KTaO3 (space group Pm-3m), -4.5% uniaxial strain along [111] by rVV10 (remark: doubtful: the result may have an error that comes from the set-up or the analysis) -> mean electron mass 0.41 electron masses [lab value: unstrained KTaO3 (perovskite, Pm-3m): electron mass 0.69 m_e]
ScGa$_{2}$BP$_{4}$ (space group No. 6) by DFT (LDA) -> mean electron mass 0.46 electron masses
InGaZnO$_{4}$ (indium gallium zinc oxide) (space group No. 160), -1% uniaxial strain along [11-20] by PBE+D3(BJ) -> mean electron mass 0.20 electron masses [lab value: unstrained InGaZnO4 (amorphous): electron mass 0.34 m_e]
Ge$_{2}$Si (space group No. 74) by DFT (LDA) -> mean electron mass 0.17 electron masses
ordered Ga$_{0.4}$Al$_{0.6}$As (space group No. 119), +1.6% biaxial strain in the (001) plane, other dimensions held by DFT-PBE -> mean electron mass 0.06 electron masses
CsPbSnF5 (space group Fmmm) by DFT (LDA) -> mean electron mass 0.60 electron masses
GeF$_{2}$ (germanium(II) fluoride) (space group No. 19), +3% uniaxial strain along [001] by DFT-PBE -> mean electron mass 1.15 electron masses
KSn$_{2}$Cl$_{5}$ (space group No. 140), at 2 GPa by DFT-r2SCAN (remark: doubtful) -> mean electron mass 0.46 electron masses
Se (elemental selenium) (space group No. 152), -2% uniaxial strain along [11-20] by r²SCAN+D3(BJ) (remark: doubtful: it relaxed to a cell whose proportions differ from the given one's by over 8%) -> mean electron mass 0.20 electron masses
K3NaS2O8 (space group P-3m1), -1.2% biaxial strain in the (10-10) plane by DFT-PBEsol -> mean electron mass 0.51 electron masses
SrHfS$_{3}$ (strontium hafnium sulfide) (space group No. 99) by AM05 -> mean electron mass 0.24 electron masses
B1 gallium mononitride, +1.6% uniaxial strain along [111], other dimensions held by PW91 (remark: doubtful: the gap is so narrow that the bands may be inverted) -> mean electron mass 0.21 electron masses [lab value: unstrained GaN (P63mc): electron mass 0.2 m_e]
ordered In$_{0.2}$Al$_{0.8}$N (space group No. 166), -1.5% biaxial strain in the (0001) plane by DFT-PBEsol -> mean electron mass 0.52 electron masses
Cu$_{2}$GaAlO$_{4}$ (space group No. 164) by DFT-PBE -> mean electron mass 0.52 electron masses
Ga$_{3}$PAs$_{2}$ (space group No. 156), at 2 GPa by GLLB-SC -> mean electron mass 0.18 electron masses
GeBi2Sb2Te7 (space group P3m1) by DFT (LDA) (remark: doubtful: the gap is so narrow that the bands may be inverted) -> mean electron mass 0.10 electron masses
MgCdSiGeO$_{6}$ (space group No. 146), +0.75% biaxial strain in the (0001) plane by DFT-PBE -> mean electron mass 0.29 electron masses
ordered Sc$_{0.5}$Al$_{0.5}$N (space group No. 8), +3% uniaxial strain along [001], other dimensions held by DFT-PBEsol -> mean electron mass 1.25 electron masses
ScAlSi$_{2}$O$_{7}$ (space group No. 5), +1.5% biaxial strain in the (100) plane, other dimensions held by GLLB-SC -> mean electron mass 0.68 electron masses
KLaO2 (space group R-3m) by DFT-PBEsol -> mean electron mass 0.83 electron masses
Sr$_{2}$HfTiO$_{6}$ (space group No. 87) by DFT-PBEsol (remark: doubtful) -> mean electron mass 0.77 electron masses
rhombohedral BaTiO3 (space group R3m) by GLLB-SC -> mean electron mass 1.20 electron masses [lab value: BaTiO3 (phase not stated): electron mass 10 m_e (smallest effective mass, slightly oxygen-deficient)]
SiO$_{2}$ (silicon(IV) oxide) (space group No. 33), -3% biaxial strain in the (001) plane by PBE+D3(BJ) -> mean electron mass 0.53 electron masses [lab value: SiO2 (amorphous): electron mass 0.5 m_e (film, tunnelling effective mass, thermally grown thin oxide, Fowler-Nordheim tunnelling)]
Hf$_{2}$ZrTiO$_{8}$ (space group No. 160) by DFT-PBE -> mean electron mass 2.69 electron masses
CdSnS$_{2}$ (space group No. 160), +0.75% uniaxial strain along [1-100] by PBE+D3(BJ) -> mean electron mass 0.60 electron masses
ordered Ga$_{0.75}$Al$_{0.25}$N (space group No. 6), +2.4% uniaxial strain along [010] by vdW-DF-C09 -> mean electron mass 0.20 electron masses
NaGdTi2O6 (space group I-42m, no. 121) by DFT-PBEsol (remark: doubtful) -> mean electron mass 1.03 electron masses
titanium(IV) oxide-II, +0.75% biaxial strain in the (100) plane by GFN1-xTB (tight binding) (remark: doubtful) -> mean electron mass 4.33 electron masses [lab value: unstrained TiO2 (anatase, I41/amd): electron mass 1 m_e (single crystal)]
AgAlSSe (space group No. 9) by DFT-PBEsol -> mean electron mass 0.16 electron masses
Na2TaNbO6 (space group Amm2) by DFT (LDA) -> mean electron mass 2.03 electron masses
GaAlN2 (space group Cm), +1.2% biaxial strain in the (001) plane by DFT-PBE -> mean electron mass 0.23 electron masses
Ca$_{2}$AlNbO$_{6}$ (space group No. 123) by DFT-PBEsol (remark: doubtful) -> mean electron mass 0.39 electron masses